Calculated properties

Compound	Functional	Theoretical onset above band gap [eV]	Onset of direct absorption at 10 per μm [eV]	Direct absorption at 589 nm [per μm]	Efficiency of an ideal solar cell 0.5 μm thick by direct absorption [%]
double perovskite La<sub>2</sub>CoRuO<sub>6</sub>	r2SCAN+U shifted to the HSE06 gap	0.05	3.39	3.2	21.8